Calculated properties

When Cd6Te3SSe2 [Cm] is calculated with SevenNet-l3i5 (machine-learned potential), the aggregate shear-wave velocity VS is 1.533 km s⁻¹ and the θD^el is 161.1 K. When YHo3N4 [Pm-3m] is calculated with PET-OMat-S (machine-learned potential), the aggregate shear-wave velocity VS is 3.685 km s⁻¹ and the θD^el is 495.5 K. We ran MACE-MPA-0 (machine-learned potential) on ordered Ge0.25Sn0.25Si0.5O2 [Immm] and found that its aggregate shear-wave velocity VS is 5.049 km s⁻¹ and its θD^el is 786.4 K. When Al2InN3 [Cmc21] is calculated with r2SCAN, the aggregate shear-wave velocity VS is 4.591 km s⁻¹ and the θD^el is 666.6 K. When ordered Cu3Sn0.5Si0.25Ge0.25 [Fmm2] is calculated with PET-MAD-S 1.6 (machine-learned potential), the aggregate shear-wave velocity VS is 2.225 km s⁻¹ and the θD^el is 316.0 K. When Al4PAs2Sb [R3m] is calculated with PBEsol, the aggregate shear-wave velocity VS is 3.218 km s⁻¹ and the θD^el is 370.9 K. When MgZn3Cd2O6 [Cm] is calculated with SevenNet-0 (machine-learned potential), the aggregate shear-wave velocity VS is 2.413 km s⁻¹ and the θD^el is 338.2 K. We ran MACE-MPA-0 (machine-learned potential) on ordered Cs0.5Rb0.5Na2BO3 [Pmm2] and found that its aggregate shear-wave velocity VS is 2.398 km s⁻¹ and its θD^el is 325.4 K. We ran PET-MAD-S 1.6 (machine-learned potential) on ordered Ba0.25Ca0.75FCl [I4mm] and found that its aggregate shear-wave velocity VS is 2.412 km s⁻¹ and its θD^el is 301.3 K. We ran Stillinger-Weber (force field) on Zn2CdSSe2 [P1] and found that its aggregate shear-wave velocity VS is 2.550 km s⁻¹ and its θD^el is 296.4 K. We ran PET-OMat-S (machine-learned potential) on Fe4CoNi3Al8 [Pm-3m] and found that its aggregate shear-wave velocity VS is 4.253 km s⁻¹ and its θD^el is 617.9 K. We ran MACE-MPA-0 (machine-learned potential) on Na2Ba6BiSbO12 [R-3] and found that its aggregate shear-wave velocity VS is 2.483 km s⁻¹ and its θD^el is 316.1 K. When Be3Zn3Se3Te2S [P31m] is calculated with PBEsol, the aggregate shear-wave velocity VS is 2.629 km s⁻¹ and the θD^el is 316.9 K. We ran LDA on V4ON3 [Pm-3m] and found that its aggregate shear-wave velocity VS is 4.492 km s⁻¹, its θD^el is 739.5 K and its highest Γ-point phonon frequency of the simulation cell is 531.4 cm^-1. When SnSi3Ge2C2 [Cm] is calculated with PET-MAD-S 1.6 (machine-learned potential), the aggregate shear-wave velocity VS is 3.739 km s⁻¹ and the θD^el is 484.9 K. When Si4Ge3C [P-43m] is calculated with PET-OMat-S (machine-learned potential), the aggregate shear-wave velocity VS is 3.625 km s⁻¹ and the θD^el is 454.4 K.